Within RPBE on r²SCAN+rVV10 geometries, a shorted capacitor of polar (Pca21) Hf0.5Zr0.5O2 (001) between Ti-ended TiN(111) electrodes (8 cation planes thick, ordered alloy, rock-salt TiN strained to fit the film, abrupt single-domain model, polarization counted from cubic fluorite, with Ru in place of the metal of the electrode's first plane at its top interface, polarized away from the top interface) (remark: not checked against measurements; the film became distorted at an interface; the reference film became distorted at an interface) is found to have a modification-induced shift of the top electron barrier height relative to the unmodified interface of 0.37 eV.